First-principles data

| Formula | System | Method | Remark | Result |
|---|---|---|---|---|
| gas-phase reaction Al(vinyl)3 → Al(vinyl)2 + vinyl | - | a collision-limit estimate on r²SCAN-D4//PBE0-D3(BJ) | not checked against measurements | log10 of an upper bound on the high-pressure rate constant in s⁻¹ (200 °C) -20.0; log10 of an upper bound on the high-pressure rate constant in s⁻¹ (300 °C) -13.1; log10 of an upper bound on the high-pressure rate constant in s⁻¹ (400 °C) -8.3 |
| low-density non-crystalline InGaZnO4 (mass density 5.53 g/cm³) | Zn atom (bonded to 4 O; 3.66 Å from the defect) at interstitial H (charge -1; as H on metal; nearest metals In at 1.7 Å, Ga at 2.9 Å, In at 2.9 Å, Ga at 3.4 Å and Ga at 3.5 Å) | r2SCAN | such values missed their lab check; a learned potential made the glass; usually not the lowest form at this charge; includes a lasting rearrangement of the glass | quadrupole coupling C_Q of ⁶⁷Zn 17.0 MHz; field-gradient asymmetry η 0.62 |